DFT results

formula, space group, case, method, density of states within about 0.4 eV of the Fermi energy [states/eV per atom]
SrCuGe, P63/mmc, "neutral Sr interstitial, 24-atom cell", r2SCAN+SOC, 0.404